DFT results

Ca10Si3O12(SO4)3F2 (P-6), (10-12) surface; r2SCAN meta-GGA; specific surface energy: 0.88 J m-2